Simulation summary

## MgRuO4 (space group P2/c, No. 13), (001) facet, 7.6 Å film
HSE03 results
E_vac − E_VBM: 6.78 eV

## MgMnF4 (space group C2/c, No. 15), (010) facet, 10.8 Å film
GGA-PBEsol results
E_vac − E_VBM: 5.55 eV